DFT results

GFN1-xTB (tight binding) run on AgCuCl2 (R3m), at 6 GPa (remark: without LO-TO splitting) finished: ω_max(Γ) = 322 cm-1
LDA run on YInGa4Al2N8 (Pm), +2.4% uniaxial strain along [100], other dimensions held finished: m_e* = 0.19 m₀
PBE run on KAs4O6I (P6/mmm), +0.5% biaxial strain in the (0001) plane finished: reciprocal of the direction-averaged inverse hole effective mass = 1.116 m₀, strain energy per atom = 0.432 meV per atom, avg. in-plane stress (+ = tension) = 0.818 GPa
PBE run on ordered Sn0.2Si0.8C (P3m1), -1% uniaxial strain along [1-100] finished: unit cell dimension a = 3.175 Å, c-axis lattice parameter = 13.17 Å, theoretical density = 4.178 g/cm3, average distance from each atom to its closest neighbor = 1.913 Å, shortest C nearest-neighbour distance = 1.854 Å, longest C–neighbour distance in the first coordination sphere = 2.061 Å